First-principles data

compound	space group	case	method	remark	E − E(Cm ordering) [meV/atom]
BiSr₂SbO₂S₃	P1̄, No. 2	P-1 order with 60% unlike pairs	MACE-MPA-0 (machine-learned potential)	-	-0.035
ordered Zr₀.₅Ti₁.₅B	P1̄, No. 2	-	HISS	doubtful: it includes the strain energy of another functional's geometry	-23.03
CdK₂GeSe₃S	Cmm2, No. 35	-	GGA-PBEsol	-	0.218
PdPtSe₃S	C2/m, No. 12	P-1 order with 46% unlike pairs	MACE-MPA-0 (machine-learned potential)	doubtful: it includes the strain energy of another functional's geometry	5.707
SnHgAg₂S₃Se	Pm, No. 6	-	LDA	doubtful: it includes the strain energy of another functional's geometry	73.17
Zn₂SrK₂Se₃S	P1, No. 1	P1 order with 44% unlike pairs	r²SCAN+D4	doubtful: it includes the strain energy of another functional's geometry	-6.603
In₂Au₃Pd₂Ni₂	P1̄, No. 2	P-1 order with 57% unlike pairs	HSE	doubtful: it includes the strain energy of another functional's geometry	-8.297
Hg₃Sn₃Se₂Te₄	C2/m, No. 12	C2/m order with 33% unlike pairs	MS0	doubtful: it includes the strain energy of another functional's geometry	4.273
Y₂SrBaO₅	P1̄, No. 2	P-1 order with 0% unlike pairs	r²SCAN	-	-3.825
CaZn3O4	P1	P1 order with 42% unlike pairs	vdW-DF	doubtful: a label or description may not fit the structure that was computed	0.012
SnCdAg₂SSe₃	Aem2, No. 39	-	r²SCAN	-	41.97
Ag2CdSiS3Te	P1	-	GGA-PBEsol	-	-3.266